{"compound": "(110) surface of α-PbO2-type (Pbcn) GeO2", "system": "Δμ_H2O = -1.5 eV (vs. the gas-phase H2O molecule, 0 K), most stable termination identified", "method": "r2SCAN+rVV10", "remark": "not checked against measurements", "adsorbed water coverage [H2O per nm²]": 6.1}